Within derived from G0W0 with the Bethe-Salpeter equation (from r²SCAN), Ba2HfSnO6 in P4/mmm, No. 123 is found to have a calculated mismatch between the optical gap and 5.2 eV of 0.12 eV. Within derived from G0W0 with the Bethe-Salpeter equation (from r²SCAN), NaLiS in Pnma is found to have a calculated mismatch between the optical gap and 5.2 eV of 0.02 eV.